Ti on Hf's site in a stack of amorphous HfO2 and amorphous SiO2 between TiN(001) electrodes with 1.7 more O per nm², 2.1 Å from the outermost electrode plane at interface 1 (with a-HfO₂), site bonded to 1 N and 6 O, 8.6×10¹³ cm⁻² | DFT (r2SCAN) (remark: one site in one model) | number of electrons transferred from the defect to the electrode (Bader): -0.20 | d_min of the Ti atom (bond to O): 1.92 Å | net atomic charge of Ti from Bader analysis: 2.14 e
the reaction CH3OH* → CH2OH* + H* on Mo(110) precovered with 2.3 (Cp) per nm², 1.75 nm² cell | harmonic transition-state theory on RPBE//rev-vdW-DF2 (remark: the reactant is unbound in this method, so this means little) | log10 of the forward rate coefficient in s⁻¹ at 200 °C: 4.1 | log10 of the forward rate coefficient in s⁻¹ at 300 °C: 5.6 | log10 of the forward rate coefficient in s⁻¹ at 400 °C: 6.6
low-density non-crystalline InGaZnO₄ (mass density 5.53 g/cm³), O atom (bonded to 1 In, 1 Ga and 2 Zn; 3.79 Å from the defect) at interstitial H (charge -1; as a hydroxyl; nearest metals Ga at 2.3 Å, Zn at 2.4 Å, Zn at 2.7 Å, Ga at 2.8 Å and In at 2.9 Å) | DFT (r2SCAN) (remark: such values missed their lab check; a learned potential made the glass; metals trap two of the electrons, and in HSE06 such forms are almost never as stable as charge +1) | ¹⁷O C_Q: 2.63 MHz | asymmetry parameter of the nuclear quadrupole interaction: 0.68
gas-phase reaction WI → W + I | a collision-limit estimate on ωB97M-V//PBE0-D3(BJ) (remark: not checked against measurements; a ground state's spin is unsure) | common logarithm of an upper bound on the high-pressure-limit rate constant in s⁻¹ at 200 °C: -15.7 | common logarithm of an upper bound on the high-pressure-limit rate constant in s⁻¹ at 300 °C: -10.5 | common logarithm of an upper bound on the high-pressure-limit rate constant in s⁻¹ at 400 °C: -6.9